Task: estimate the scalar-relativistic PBE0 result for the He + Cs system (two neutral atoms in free space) (lowest electronic state found, head-on collision, vs. center-of-mass energy) (remark: not checked against measurements).
Answer: r_min(E = 1 eV) 2.095 Å, r_min(E = 3 eV) 1.759 Å, r_min(E = 10 eV) 1.380 Å, r_min(E = 30 eV) 1.029 Å, r_min(E = 100 eV) 0.720 Å and r_min(E = 300 eV) 0.4878 Å